Computed values

Formula; System; Functional; Remark; log10 surface reaction rate constant (s⁻¹, from the adsorbed state, 400 °C); log10 surface reaction rate constant (s⁻¹, from the adsorbed state, 600 °C); log10 surface reaction rate constant (s⁻¹, from the adsorbed state, 800 °C); log10 surface reaction rate constant (s⁻¹, from the adsorbed state, 1000 °C)
otherwise Cl-terminated Si(001)-(2×1); reaction AsH2C(CH3)3(g) → AsHC(CH3)3* + H* (dissociative adsorption) at the two atoms of one dimer (bare Si and bare Si), periodic cell with a 2.36 nm² cross section; transition-state theory on HSE06-D3(BJ)//r2SCAN+rVV10; r2SCAN+rVV10 missed its lab check on barriers; 7.4; 8.7; 9.5; 10.1